With RPBE ΔSCF on r2SCAN+rVV10 geometries, we obtain for a surface W atom (bonded to 10 W, and to Al of the adsorbate; level with the adsorbate-free surface's top heavy atom; one of 3 alike) beside reacted AlEt3 (split into C2H5Al (on W) and 2 × C2H5 (on W)) on uncovered (110) face of tungsten (coverage 0.88 per nm²) (remark: its lab check passed, but had no case like this; other products may be lower) a core-level W 4f7/2 binding energy (from the Fermi level, calibrated to one measured line) of 30.98 eV and a core-level W 4f7/2 binding-energy shift (relative to the substrate's own line) of -0.41 eV.